HSE12s predicts that orthorhombic Zr₄Ti₂WBi [Amm2] has a calculated E_gap of 0.00 eV. PET-OMat-S (machine-learned potential) predicts that NiAuAg3In [P-6m2] has an elastic stiffness c44 of 7.79 GPa, an isotropic Poisson ratio (VRH) of 0.416, a longitudinal wave velocity of the polycrystalline aggregate of 3.341 km/s, a polycrystalline shear wave velocity of 1.267 km/s and a Debye characteristic temperature from elastic data of 165.0 K.